Computed values

Task: estimate the LAK with a full core hole on r²SCAN geometries result for an O atom (neighbours Ga at 1.88 Å (which has 4 O), Ga at 1.91 Å (4 O), In at 2.29 Å (5 O); 2.28 Å from the defect) at an O vacancy (charge +2; the missing O was bonded to 2 In and 1 Ga; nearest metals In at 1.9 Å, In at 2.5 Å, Ga at 2.7 Å, Ga at 3.4 Å and In at 3.8 Å) in reduced-density amorphous InGaZnO4 (ρ = 4.75 g cm⁻³) (broadening width 1 eV, energies corrected to reproduce the experimental peak in ZnO) (remark: such values missed their lab check; a learned potential made the glass).
Answer: leading-edge position of the O K-edge XAS at σ_abs = 0.25 Mb 531.55 eV, O K-edge XAS centroid (528–548 eV) 538.05 eV, location of the 1st of 3 maxima in the O K-edge absorption cross-section 532.6 eV, energy of the 2nd of 3 peaks in the O K-edge XANES 534.3 eV and O K-edge absorption peak energy (3rd of 3 peaks) 537.7 eV

Q: What does LAK with a full core hole on r²SCAN geometries give for an O atom (neighbours In at 2.09 Å (which has 4 O), In at 2.15 Å (6 O), In at 2.16 Å (3 O); 2.3 Å from the defect) at an O vacancy (charge 0; the missing O was bonded to 2 In and 2 Zn; nearest metals In at 1.7 Å, Zn at 2.2 Å, In at 2.4 Å, Zn at 2.6 Å and Zn at 3.3 Å) in amorphous ternary oxide containing indium and zinc in a mole ratio of 2 to 1 (broadening width 1 eV, energies corrected to reproduce the experimental peak in ZnO) (remark: such values missed their lab check; a learned potential made the glass)?
A: The leading-edge position of the O K-edge XAS at σ_abs = 0.25 Mb is 530.52 eV, the O K-edge XAS centroid (528–548 eV) is 538.10 eV, the location of the 1st of 3 maxima in the O K-edge absorption cross-section is 533.0 eV, the energy of the 2nd of 3 peaks in the O K-edge XANES is 537.0 eV and the O K-edge absorption peak energy (3rd of 3 peaks) is 540.9 eV.